Calculated properties

An O atom (neighbours Zn at 1.92 Å (which has 4 O), Zn at 1.95 Å (4 O), In at 2.23 Å (6 O), Zn at 2.37 Å (5 O)) in amorphous indium gallium zinc oxide with an atomic ratio of In:Ga:Zn = 2:1:3 (undefected host, quenched structure no. 7, broadening width 1 eV, energies corrected to reproduce the experimental peak in ZnO) was studied in r²SCAN with a full core hole (remark: not checked against measurements; a learned potential made the glass), where its absolute height of the 1st of 2 peaks in the oxygen K-edge absorption spectrum equals 1.13 Mb and its σ$_{abs}$ at O K-edge peak 2 of 2 equals 0.70 Mb.

The vacancy–H complex (V$_\text{O}$–H$_\text{i}$) in ordered Hf$_{0.5}$Zr$_{0.5}$O$_{2}$ (space group Pc, monoclinic) (2Hf+1Zr-coordinated O site (mean 2.11 Å), net spin polarization 1 μB in the +2 charge state and 0 μB in the +1 charge state, +1 state taken in its metastable configuration) was studied in HISS (remark: one charge is never the lowest (negative U); the pair isn't bound at some charges; such values missed their lab check), where its Franck–Condon energy E$_{FC}$ in final charge state +2, from the ground-state geometry of initial charge state +1 equals 1.04 eV, its Huang–Rhys factor for lattice relaxation after the charge-state change +1 → +2, evaluated in charge state +2 equals 31, its ħω_eff, charge state q = +2, along the +2/+1 configuration coordinate equals 27 meV, its Franck–Condon energy E$_{FC}$ in final charge state +1, from the ground-state geometry of initial charge state +2 equals 0.95 eV, its Huang–Rhys factor for lattice relaxation after the charge-state change +2 → +1, evaluated in charge state +1 equals 29 and its ħω_eff, charge state q = +1, along the +2/+1 configuration coordinate equals 26 meV.

ZrO$_{2}$ + 3.12 at.% Mg + 6.25 at.% Nb (cation basis), orthorhombic Pbca, antipolar (zero external stress, random alloy modelled by one Zr$_{29}$Nb$_{2}$MgO$_{64}$ SQS) was studied in LDA (remark: not checked against measurements), where its smallest of the three pseudocubic lattice parameters equals 4.971 angstrom, its middle pseudocubic lattice parameter equals 5.020 angstrom and its longest pseudocubic axis equals 5.197 angstrom.

Within RPBE//r²SCAN+rVV10, the removal of one surface atom as PI3(g) on initially bare InP(110), after adsorbing 10.9 I per nm² (1.47 nm² cell) (remark: not checked against measurements; a rebuilt layer, which a real surface needn't reach; an upper bound) is found to have an energy required for removal at the least strongly held site found, any ligands being taken from the surface of -0.77 eV.

Within rev-vdW-DF2, CH3C(O)CHC(CH2)O adsorbed on Si-terminated IrSi(011) (axes b < a < c) precovered with 2.5 OH per nm² (1.57 nm² surface supercell) is found to have a shortest C–Si bond length between adsorbate and surface of 1.93 angstrom, a shortest C–Ir bond length between adsorbate and surface of 2.19 angstrom, a shortest O–Si bond length between adsorbate and surface of 1.69 angstrom, a longest intra-adsorbate C-C bond length of 1.52 angstrom and a largest C-O bond length inside the adsorbate of 1.46 angstrom.

Within ωB97M-V/SMD//B3LYP-D4, the wet-etch step in which water cleaves the Ge-O bond of GeF$_{3}$-OSi(OH)$_{3}$ (cluster model of Ge silicate) (associative reaction in pure water with 3 more waters included explicitly) (remark: this method missed its lab check) is found to have a gas-phase electronic energy component of the Gibbs free energy of activation at 25 °C of 36.1 kJ/mol, an implicit-solvent correction to the activation free energy at 25 °C of 15.4 kJ/mol, a ΔZPE‡ at 25 °C of -3.1 kJ/mol, a finite-temperature enthalpy correction to the Gibbs free energy barrier (without ZPVE) at 25 °C of -3.3 kJ/mol and an entropic barrier −TΔS‡ at 25 °C of 5.6 kJ/mol.

the dissociation of adsorbed Zn(C$_{2}$H$_{5}$)F into adsorbed Zn(C$_{2}$H$_{5}$) and F on Pt(111) was studied in RPBE//rev-vdW-DF2 (remark: this method puts whole depositions too far uphill), where its ΔE$_{r}$ (each adsorbed species calculated separately) equals 0.16 eV.

Within ωB97M-V/SMD//B3LYP-D4, Si(SiH$_{3}$)$_{2}$F-H + OH⁻ + N(CH$_{3}$)$_{4}$⁺ (aq), Si-H bond cleavage (Si cluster) (1 M pre-complexed etchant, +3 explicit H2O, associative route) (remark: this method missed its lab check) is found to have an electronic energy of INT (adduct) relative to infinitely separated reactants of -95.3 kJ/mol, an electronic energy of the second transition state relative to the separated reactants (Si-H breaks and 2 H transfers) of -29.4 kJ/mol and a ΔE$_{el}$(separated reactants → product complex) of -141.3 kJ/mol.

Within harmonic transition-state theory on RPBE//rev-vdW-DF2, the dissociation of adsorbed SiCl$_{3}$CH$_{3}$ into adsorbed SiCl$_{2}$CH$_{3}$ and Cl on Ni/Si-terminated NiSi(010) (b < a < c setting) is found to have a common logarithm of the rate constant of the back reaction in s⁻¹ per site, at 300 °C and unit coverages of -4.1 and a log10 of the reaction probability per gas-surface collision at 300 °C of -17.6.

Within r²SCAN molecular dynamics, one impact of a neutral 75 eV Ar atom on bare Mo(110) slab (normally incident on a substrate at 0 K, aimed 0.1 Å off the center of the widest hollow among the outermost atoms, along a line 1.56 and 1.72 Å from two top-layer molybdenum atoms, depths from the outermost substrate atom, negative on the vacuum side) (remark: one trajectory, not a mean) is found to have a distance from the projectile to the nearest atom at 0.7 fs of 4.22 angstrom, a distance from the projectile to the nearest atom at 4.1 fs of 3.62 angstrom, a distance from the projectile to the nearest atom at 7.5 fs of 3.05 angstrom, a distance from the projectile to the nearest atom at 10.9 fs of 2.51 angstrom, a distance from the projectile to the nearest atom at 14.4 fs of 2.05 angstrom and a distance from the projectile to the nearest atom at 18.1 fs of 1.72 angstrom.

Within BEEF-vdW on rev-vdW-DF2 geometries, an ordered monolayer of the phosphonic acid C12H24F3O3P (R-PO(OH)2 → RPO3H* + ½ H2, R = 12,12,12-trifluorododecyl) on clean TiN(100) surface (molecular coverage 3.2 nm⁻², 2 per periodic cell) (remark: this kind of calculation missed its lab check; such changes were mostly too negative) is found to have a WF shift vs. uncoated substrate of 1.60 eV.

Within RPBE//r²SCAN+rVV10, the reaction Hf* + 4 F* + 4 Sn(acac)2(g) → Hf vacancy + Hf(acac)4(g) + 4 SnF(acac)(g) at a top Hf atom (originally bonded to 6 F) on amorphous HfOF2 (1.39 nm² cell) (remark: r2SCAN+rVV10 missed its lab check on which materials etch; one site of one small amorphous model) is found to have an energy change of the overall reaction per etched atom of 0.39 eV.

Within DD-PBE0 on HSE06 geometries, a Co-on-Al substitution (Co$_\text{Al}$) in α-aluminium oxide (charge -1, spin 3/2, about C3 symmetry, nucleus: Co with 6 O at 1.97 to 2.14 Å, part of the defect and with the most spin) is found to have a Voronoi atomic spin population ρ of 2.737 electrons.

monoclinic (P21/c) ZrO2 with Ce on 12.5% of the cation sites (clamped to the polar phase's (001) plane at -2% biaxial strain, in its own lowest orientation, one quasi-random Zr28Ce4O64 cell) was studied in r²SCAN+rVV10 (remark: not checked against measurements; the monoclinic phase is strongly distorted), where its energy above the polar Pca2_1 film equals -3.9 meV per formula unit.

Within CCSD(T)//ωB97X-D3(BJ), the metathesis reaction TaHI$_{4}$ + AlH$_{3}$ → TaH$_{2}$I$_{3}$ + AlH$_{2}$I in the gas phase (remark: not checked against measurements; its basis overbinds saddles with such heavy atoms, so the barrier is probably too low) is found to have a TS enthalpy at 298 K relative to separated reactants (singlet pathway, step 2 of 2) of -88.6 kJ/mol.

Within LAK on r²SCAN+rVV10 geometries, Se-site-doped 2H-MoSe$_{2}$ (P63/mmc) with an atomic ratio C/(Se + C) of 2.08% (6.7×10²⁰ cm⁻³) (ordered uncharged dopants in a bulk layered crystal, r2SCAN+rVV10-optimized lattice of the undoped material, spin-orbit effects ignored) (remark: not checked against measurements; other states lie between the host-like edges) is found to have a calculated bandgap shift upon doping, measured between the host-like band edges of 0.131 eV.

initially bare AlN(10-10), after adsorbing 13.0 F per nm² (0.93 nm² cell) was studied in r²SCAN+rVV10 (remark: a rebuilt layer, which a real surface needn't reach; not fully relaxed), where its Bader charge before modification (mean), lifted surface Al bonded to 4 added F equals 2.43 e and its final mean Bader charge on lifted surface Al with 4 bonds to added F equals 2.60 e.

the binding of NH$_{2}$OH to [MoO(OH)$_{3}$(H$_{2}$O)] in water to give [MoO(NH$_{2}$OH)(OH)$_{3}$(H$_{2}$O)] (ligand, in any protonation state: hydroxylamine) was studied in r²SCAN-D4/SMD//B3LYP-D4 with 12 explicit outer waters (remark: not checked against measurements, and ωB97M-V/SMD's mean absolute error on binding constants is 2.5 log units), where its logarithm of the equilibrium constant (log_10 K) at 25 °C equals 4.1.

Within r2SCAN, the C–vacancy complex (C$_\text{Si}$–V$_\text{O}$) in low quartz (silicon(IV) oxide) (spin magnetic moments of 0 and 1 μB in charge states -2 and -3, respectively, metastable in charge state -2) (remark: it has rearranged away from the named sites; an unsure charge correction) is found to have a mass-weighted structural difference ΔQ = (Σ m$_{i}$ ΔR_i²)^½ between charge states -2 and -3 of 12.83 amu^½ Å and a largest single-atom relaxation between charge states -2 and -3 of 1.61 angstrom.

A C atom (in C4H13N2OTi; bonded to 3 H and N; one of 4 alike) of the adsorbed product of the step O-Ti(NMe2)3* + H2O → O-Ti(NMe2)2(OH)* + HNMe2 (earlier: Ti(NMe2)4 binds at O-H and loses NMe2 as HNMe2) on am-InGaZnO$_{4}$ with a surface OH concentration of 6.9 per nm² (surface coverage 0.86 nm⁻²) was studied in r²SCAN ΔSCF on r²SCAN+rVV10 geometries (remark: not checked against measurements; one small patch, and a learned potential made the glass; the surface is metastable, as it has a lower form; the product may have lower forms), where its C 1s binding energy shift with respect to C bonded to 3 H and N in gaseous tetrakis(dimethylamido)titanium, average of 8 such atoms equals -0.34 eV, its initial-state part of the C 1s shift (relative to C bonded to 3 H and N in gaseous Ti(NMe2)4, a mean over 8 such atoms) equals 0.37 eV and its final-state (screening) part of the C 1s shift (relative to C bonded to 3 H and N in gaseous Ti(NMe2)4, a mean over 8 such atoms) equals -0.71 eV.

Within PBEsol ΔSCF on r²SCAN+rVV10 geometries, a surface Hf atom (bonded to 6 O, and to O of the adsorbate; 1.9 Å below the adsorbate-free surface's top heavy atom) beside reacted hexafluoroacetylacetone (enol) (split into C5HF6O2 (on Hf) and H (on O)) on hydroxylated m-HfO$_{2}$(-111) with 2.3 terminal OH, 2.3 bridging OH and 2.3 H$_{2}$O per nm² (surface coverage 0.76 nm⁻²) (remark: its lab check passed, but had no case like this; its calibration, in a metal, may not carry over; other products may be lower; less sure for a transition metal in a compound) is found to have a binding energy E$_{b}$ of the hafnium 4f7/2 level with respect to the vacuum level of the surface without adsorbates (calibrated to one measured line) of 20.95 eV.

the reaction MoF6* + SiI3* → MoF5* + SiFI3* on the Si-terminated Mo5Si3(110) surface was studied in harmonic transition-state theory on rev-vdW-DF2 (remark: this method missed its lab check on barriers; the path may rise further; a much lower path may exist; only an estimate, as no saddle converged; further bonds break past the saddle), where its lg(k$_{f}$/s⁻¹) at 200 °C, site-normalised, unit coverages equals 0.9, its lg(k$_{f}$/s⁻¹) at 300 °C, site-normalised, unit coverages equals 3.0, its lg(k$_{f}$/s⁻¹) at 400 °C, site-normalised, unit coverages equals 4.5 and its common logarithm of the rate constant of the back reaction in s⁻¹ per site, at 300 °C and unit coverages equals 2.4.

An ordered monolayer of the thiol C12H26S (R-SH → RS* + ½ H2, R = dodecyl) on bare CoSi2(111), ending in a Si-Co-Si trilayer (molecular coverage 4.1 nm⁻², 2 per periodic cell) was studied in rev-vdW-DF2 (remark: this kind of calculation missed its lab check; such tilts were far too large), where its average chain tilt angle with respect to the surface normal equals 47 °.

A C atom (in C2H6InO3; bonded to 3 H and In) of the adsorbed product of the step O-InMe2* + O3 → O-InMe(CH2-OOOH)* (earlier: InMe3 binds at O-H and loses Me as CH4) on hydroxylated (111) surface of bixbyite-type In$_{2}$O$_{3}$ with a bridging OH coverage of 3.4 nm⁻² (surface coverage 0.56 nm⁻²) was studied in r²SCAN ΔSCF on r²SCAN+rVV10 geometries (remark: its lab check passed, but had no case like this; the product may have lower forms), where its binding energy E$_{b}$ of the carbon 1s level with respect to the vacuum level of the surface without adsorbates (calibrated to one measured line) equals 288.82 eV.